First-principles data

- α-quartz silica, interstitial Ir (Ir_i), ground-state structure at each charge state q: HSE (remark: not checked against measurements) V_rel (q = 0) 31.5 Å3
- α-Al2O3 (R-3c), Bi on Al's site, in its lowest form at each charge: HSE (remark: not checked against measurements) charge-state +1 relaxation volume, Fermi level pinned to the valence band edge 14.7 Å3, relaxation volume (charge state +1, electron reservoir at the CBM) 22.9 Å3
- cubic aluminum arsenide, H–O complex (H_i–O_As), ground-state structure at each charge state q: HSE (remark: not checked against measurements) charge-state +2 relaxation volume, Fermi level pinned to the valence band edge 3.7 Å3, relaxation volume (charge state +2, electron reservoir at the CBM) -2.9 Å3, min. slope of formation energy vs. (001) biaxial tensile strain across orientational variants of the defect, q = +2, EF = VBM -54 meV/%, max. slope of formation energy vs. (001) biaxial tensile strain across orientational variants of the defect, q = +2, EF = VBM 53 meV/%, lowest slope of formation energy vs. tensile strain among defect orientations, uniaxial stress along [110], charge +2, Fermi level at the valence band maximum -28 meV/%, formation energy change per unit tensile strain under [110] uniaxial stress, highest value over orientations, q = +2, EF at the valence band maximum 70 meV/%
- 3C-SiC (F-43m), interstitial Ge, in the lowest form on its migration path: GGA-PBEsol (remark: not checked against measurements) charge-state +4 relaxation volume, Fermi level pinned to the valence band edge 13.2 Å3, relaxation volume (charge state +4, electron reservoir at the CBM) 10.7 Å3